{"formula": "C1 N2 Ti3", "sg": "P3̄m1, No. 164", "xc": "DFT-PBEsol", "formation energy [eV/atom]": -1.6}
{"formula": "S1 Se1 W1", "case": "isolated sheet", "xc": "DFT (LDA)", "remark": "without LO-TO splitting", "highest zone-center phonon [cm-1]": 423}
{"formula": "Nb2 Pt1 S10 Sn2", "sg": "Cm, No. 8", "case": "+4.5% [001]/[010] shear strain", "xc": "PBE0@PBE", "remark": "doubtful: the cells may differ in a second way, such as a distortion that only some of them made, so their differences needn't come from the stated change", "calculated smallest direct gap [eV]": 1.163}
{"formula": "Al6 Ti1 W1", "sg": "Cmmm, No. 65", "xc": "DFT-PBEsol", "density of states within about 0.2 eV of the Fermi level [states/eV per atom]": 0.248}